[DFT-r2SCAN] molybdenum substituting for nickel at the coincidence interface of NiAl(110) with body-centered cubic tantalum (110), one solute atom per 0.70 nm², matched at 2:3 surface cells, rotated by 0°, Ta strained by 0.1% and 0.1% (remark: not checked against measurements; an idealized interface, with no sites tried inside the Ta): minimum segregation energy over all sites, relative to a substitutional site in bulk NiAl (negative if bound) = -0.67 eV
[r2SCAN on HSE06 geometries] beta-Ga2O3 (C2/m), Se_O center, charge +1, spin 1/2, on the O site with 3 Ga at a mean 1.91 Å, about C1 symmetry, nucleus: Ga with 3 O at 1.81 to 1.83 Å and 1 Se at 2.32 Å, 2.32 Å from the atom with the most spin (remark: this charge is never the stable one): ⁶⁹Ga quadrupole coupling constant = 35.1 MHz, net spin within the atom's Voronoi cell = -0.001 electrons
[G0W0@ωB97X-D3(BJ)//ωB97X-D3(BJ)] gaseous Ni(MeCp)(allyl), name: (allyl)(methylcyclopentadienyl)nickel (remark: not checked against measurements): binding energy of occupied level 1 counted down from the HOMO, degenerate levels counted once = 6.9 eV, binding energy of occupied level 2 counted down from the HOMO, degenerate levels counted once = 7.8 eV, binding energy of occupied level 3 counted down from the HOMO, degenerate levels counted once = 8.1 eV, binding energy of occupied level 4 counted down from the HOMO, degenerate levels counted once = 8.3 eV, binding energy of occupied level 5 counted down from the HOMO, degenerate levels counted once = 9.1 eV, binding energy of occupied level 6 counted down from the HOMO, degenerate levels counted once = 9.4 eV
[r2SCAN+rVV10] H-covered (11-20) surface of 4H-SiC, neutral N atom on Si's site, 1.07 nm² cell (remark: includes a rearrangement of the surface; the dopant has lost some of that site's bonds): Bader atomic charge of N in layer 1 = -0.94 e, QTAIM charge of the N atom in the second atomic layer = -0.81 e, N Bader charge, third atomic layer = -0.75 e, q(N), Bader, 4th atomic layer = -0.73 e
[r2SCAN+rVV10] clean GaAs(110) surface, reaction AsH3(g) → AsH2* + H* (dissociative adsorption; AsH2 goes to the Al atom and H to the As atom) at two bonded surface atoms (bare Al and bare As), 1.35 nm² cell: product-state bond length of the newly formed As–Al bond = 2.45 Å, product-state bond length of the newly formed H–As bond = 1.56 Å
[optB88-vdW//rev-vdW-DF2] Si2H6* → SiH3SiH2* + H* on TaSi2(10-12), Si-terminated, 7.9 CH3O nm⁻² precoverage, 1.53 nm² cell (remark: the same calculation in rev-vdW-DF2 missed its lab check on clean surfaces' barriers; the surface itself rearranges; the layer rearranges into a lower form than its reference; an adsorbed state may be short-lived; it may split as it lands; the layer has a lower arrangement that the search missed; counts from the reactant's rearranged layer; the top may be too high, as its layer is in a higher form than the reactant's; the search may have missed a lower arrangement of the layer; may include a further rebuilding of the surface; the barrier may be far too high, as the top wasn't joined to the reactant; no saddle, as the path falls straight to the products): energy of the highest point on the proposed path relative to the adsorbed reactant = 0.83 eV
[DFT-HSE06] cubic diamond (C), Ge_C–O_C pair, charge +1, spin 1/2, about Cs symmetry, nucleus: Ge with 1 O at 1.77 Å and 3 C at 1.77 to 1.78 Å, part of the defect, 2.73 Å from the atom with the most spin (remark: the isotropic part lacks core polarization): smallest-magnitude principal value of the ⁷³Ge hyperfine tensor = 0.58 MHz, principal HFCC A(⁷³Ge), intermediate in magnitude = 1.25 MHz, largest-magnitude principal value of the ⁷³Ge hyperfine tensor = 1.66 MHz
[RPBE + harmonic transition-state theory on rescaled r2SCAN geometries and vibrations] an extra O atom in amorphous Ru72B28, mean over cells, no tunneling (remark: not checked against measurements; a most stable site has a host atom moved to another place, and a lower one may have been missed; an unconverged hop may be higher; leaves out a cell with no converged saddle; for H in metallic glasses such barriers are mostly above the measured ones; a learned potential made the glass; may be off by several orders of magnitude): common logarithm of the diffusion coefficient D (m² s⁻¹) at 25 °C = -33.8, common logarithm of the diffusion coefficient D (m² s⁻¹) at 100 °C = -28.4, common logarithm of the diffusion coefficient D (m² s⁻¹) at 400 °C = -18.8
[PBEsol ΔSCF on r2SCAN+rVV10 geometries] bare W(110), surface W atom (bonded to H and 10 W, and to C of the adsorbate; level with the adsorbate-free surface's top heavy atom; one of 4 alike) beside the adsorbed product of the step AlMe2* → AlMe* + Me* (earlier: AlMe3 monomer dissociates at its bond to Me), coverage 0.88 per nm² (remark: its lab check passed, but had no case like this; the product may have lower forms): W 4f7/2 binding energy (referenced to the Fermi level, calibrated to one measured line) = 31.26 eV, W 4f7/2 binding energy shift relative to the substrate peak = -0.13 eV
[HSE06 ΔSCF on r2SCAN geometries] non-crystalline In-Zn oxide of metal composition In:Zn = 5:1, O atom (of those within 4 Å) whose 1s level changes most at an O vacancy holding one H (charge -1; with two electrons trapped on metals) (remark: not checked against measurements; a learned potential made the glass; most sites may ionize in a larger cell; some sites aren't minima in HSE06; most sites are probably less stable than at charge +1): 1-sigma scatter of the oxygen 1s core-electron binding energy shift (ΔCEBE) across 13 sites = 0.33 eV
[PBEsol ΔSCF on r2SCAN+rVV10 geometries] amorphous Si2N2O with 1.7 NH2, 3.4 OH and 3.4 NH per nm², C atom (bonded to H, O and C, and to N of the surface) of intact adsorbed MeCHO, coverage 0.85 per nm² (remark: not checked against measurements; one small patch, and a learned potential made the glass; the surface is metastable, as it has a lower form; at best metastable, as a reacted form is lower): core-level C 1s binding-energy shift (relative to C bonded to H, O and C in gaseous MeCHO) = -1.39 eV
[r2SCAN on HSE06 geometries] hafnium zirconium oxide HfZrO4 (Pc), La_Hf–La_Zr pair, polar orthorhombic phase, Hf and Zr in alternate (001) planes, charge -1, spin 1/2, about C1 symmetry, nucleus: O with 2 Hf at 2.07 to 2.11 Å and 1 Zr at 2.16 Å, 2.68 Å from the atom with the most spin (remark: this charge is never the stable one; the defect's images may have set the spin's place): oxygen-17 quadrupole coupling constant (QCC) = 0.87 MHz, net spin within the atom's Voronoi cell = 0.050 electrons